DFT results

At the HISS level, rhombohedral La2SeF2Cl2 (space group R-3m) shows a theoretical smallest valence-to-conduction band gap at the same k-point of 4.109 eV and a mh* (harmonic average over directions) of 0.889 m0.

At the DFT-LDA level, the point defect V(Te)^{×} (site 1 of 6) in triclinic Hg3Cd4SeTe6 (space group P1) (28-site supercell) shows a theoretical largest Eg near the Fermi energy of 0.480 eV and a theoretical gap between the highest occupied and lowest unoccupied levels of 0.480 eV.

At the HSEsol level, the point defect Sn(As) in tetragonal Al3AgAs2Se2 (space group P-4m2) (1 out of 8) (remark: doubtful) shows a total magnetic moment per cell of 0.998 μB.

At the DFT (PBEsol) level, the point defect V(Si)^{×} (next to 2 Ge and 2 Si) in tetragonal Ge5Si3 (space group P-4m2) (Ge-rich limit, 32-atom supercell) shows a defect formation enthalpy ΔHf of 2.73 eV.

According to DFT (PBEsol), a thin film exposing the (001) face of HgKSe (approximately 7 Å thick, indexed in the ordered unit cell, with Cs on the outermost K sites) has a valence band maximum below the vacuum level of 2.46 eV.

At the WC level, the point defect Bi(Si) in trigonal Mg2SiO4 (space group P-3m1) (1 out of 6) shows a total magnetic moment per cell of 1 μB and a maximum local spin moment of 0.264 μB.

According to DFT (PBEsol), a hexagonal AlCu5(10-10) slab (space group P-62m) (film thickness 7.6 Å) has a theoretical VBM–CBM gap of 0.00 eV.

At the HSEsol level, the point defect As(S) (next to 1 Ag, 1 Ge and 2 Rh) in orthorhombic RhAgGeS4 (space group Imma) (1 out of 16) (remark: doubtful: the moment doesn't fit the electron count, so bands are partly filled on this k-mesh) shows a theoretical largest Eg near the Fermi energy of 0.625 eV, a theoretical gap between the highest occupied and lowest unoccupied levels of 0.000 eV, a total magnetic moment per cell of 0.750 μB and a maximum local spin moment of 0.157 μB.

According to rev-vdW-DF2, the (110) surface of Sc3AuGa2 (space group P4/mmm) (4.8 Å film) has a vacuum work function of 4.07 eV.

According to r2SCAN meta-GGA, the point defect O(i)^{×} in monoclinic Sn4PbMgSe6 (space group P2/m) (24-atom simulation cell, with respect to the elemental phases) has a defect formation enthalpy ΔHf of -1.05 eV.

According to DFT (PBEsol), the point defect V(Hf)^{×} in tetragonal AgPt6Hf (space group P4/mmm) (32-atom simulation cell, with respect to the elemental phases) has a defect formation enthalpy ΔHf of 5.86 eV.

According to DFT (PBEsol), a thin film exposing the (10-10) face of PtCo4Fe (roughly 10 Å in thickness, outermost Co sites occupied by Mn) has a net spin moment of 2.06 μ_B/atom.

According to r2SCAN meta-GGA, a tetragonal NiPt4V5(101) slab (space group P4/mmm) (film thickness 10.5 Å) has a vacuum work function of 4.41 eV.

At the HSE06 hybrid DFT level, the point defect N(O) in rhombohedral AlGaO2 (space group R-3m) (1 out of 14) shows a theoretical gap between the highest occupied and lowest unoccupied levels of 0.000 eV.

According to r²SCAN+SOC, the point defect Y(U) in L12 Tl3U (1 out of 8) has a D(E) averaged from about 0.4 eV below to about 0.4 eV above EF of 0.610 states/eV per atom, a total magnetic moment per cell of 2.537 μB, a maximum local spin moment of 2.603 μB and a maximum absolute local orbital moment of 1.631 μB.

According to r²SCAN+D3(BJ), monoclinic BiSb3SeTe5 (space group Pm) has a volume of 32.4 Å^3/atom.

At the DFT (PBEsol) level, rhombohedral TlRbI2 (space group R-3m) shows a heat of formation of -1.19 eV atom⁻¹.

According to optB88-vdW, Ti12Al2SnPb (space group P3m1) (remark: doubtful: it includes the strain energy of another functional's geometry) has an excess enthalpy over a mechanical mixture of P-3m1 Ti6AlSn and P-3m1 Ti6AlPb of 0.427 meV atom⁻¹.

At the DFT (PBEsol) level, rhombohedral Bi4Ga4CdS (space group R3m) shows a K0 of 44 GPa.

According to r²SCAN+SOC, hexagonal WTiZr3Si3 (space group P-6c2) has a D(E) averaged from about 0.4 eV below to about 0.4 eV above EF of 0.553 states/eV per atom.

According to HSE06 hybrid DFT, the point defect Al(Si) in tetragonal Mo2LaSi2C (space group P4/mmm) (1 out of 8) has a D(E) averaged from about 0.4 eV below to about 0.4 eV above EF of 0.343 states/eV per atom.

According to SOGGA, rhombohedral CdZn3RhY (space group R3m) has a heat of formation of -0.37 eV atom⁻¹.

According to DFT (PBEsol), monoclinic Ga4In6AsP5Sb4 (space group C2) (remark: doubtful: it relaxed to a cell whose proportions differ from the given one's by over 8%) has an excess enthalpy over a mechanical mixture of I-4m2 In3Ga2As3Sb2 and I-4m2 In3Ga2P3Sb2 of 1.922 meV atom⁻¹.

At the r²SCAN+rVV10 level, monoclinic CoFCl (space group P2_1/m) (remark: doubtful) shows a cell parameter along the c axis of 5.795 Å.

At the r²SCAN+rVV10 level, the point defect Rh(W)^{×} in orthorhombic Co4Rh2MoW (space group Amm2) (32-atom simulation cell, with respect to the elemental phases) (remark: doubtful: it includes the strain energy of another functional's geometry) shows a defect formation enthalpy ΔHf of 0.64 eV.

At the r²SCAN+rVV10 level, O substituting for F (5-fold site) in CsAgF3 (space group I4/mcm) (16.7% O) shows a D(E) averaged from about 0.4 eV below to about 0.4 eV above EF of 0.611 states/eV per atom.

At the DFT (PBEsol) level, the point defect P(C) in tetragonal AuIrSr2C (space group P4/mmm) (1 out of 6) shows a D(E) averaged from about 0.4 eV below to about 0.4 eV above EF of 0.355 states/eV per atom.

At the r²SCAN+rVV10 level, orthorhombic Mo3WS4Te4 (space group Pmm2) shows a unit-cell parameter a of 3.352 Å, a lattice parameter b of 13.78 Å and a cell parameter along the c axis of 5.781 Å.

At the r2SCAN meta-GGA level, a tetragonal AlIn2N3(100) slab (space group I-4m2) (film thickness 8.4 Å) shows a theoretical smallest valence-to-conduction band gap at the same k-point of 0.869 eV.

At the HSE06 hybrid DFT level, α-cristobalite GeO2 shows a crystallographic density Dx of 3.710 g/cm³, a mean NN distance of 1.736 Å, a unit-cell parameter a of 5.097 Å, a cell parameter along the c axis of 7.211 Å and a mean Ge–neighbor distance (4 nearest neighbors) of 1.737 Å. Experiment gives it a = 4.99, c = 7.06 Å (α-cristobalite type). Experiment gives GeO2 (phase not stated) a density of 4.228 g/cm³ (given as specific gravity).

At the DFT (PBEsol) level, a thin film exposing the (11-20) face of FeCuSb (roughly 8 Å in thickness, outermost Cu sites occupied by Pd) shows a D(E) averaged from about 0.2 eV below to about 0.2 eV above EF of 0.652 states/eV per atom, a DOS spin polarization near EF of -23.14 % and a maximum local spin moment of 2.891 μB.

According to DFT (PBEsol), monoclinic Ga2Hg3CdCu2Se8 (space group C2) has a heat of formation of -0.36 eV atom⁻¹.